Simulation summary

Q: What does r²SCAN+rVV10 give for monolayer SiTe in the SnS structure (concerted switching of the whole cell at fixed lattice vectors, s the path length through all atomic coordinates) (remark: not checked against measurements; the gap closes away from the polar form, so it's sensitive to the k-mesh; the gap closes, so it's sensitive to the k-mesh)?
A: The ΔE at s = 0.08 Å relative to the starting configuration is 13.1 meV per 4-atom cell, the ΔE at s = 0.17 Å relative to the starting configuration is 47.2 meV per 4-atom cell, the ΔE at s = 0.26 Å relative to the starting configuration is 80.7 meV per 4-atom cell, the ΔE at s = 0.36 Å relative to the starting configuration is 100.6 meV per 4-atom cell and the ΔE at s = 0.46 Å relative to the starting configuration is 105.8 meV per 4-atom cell.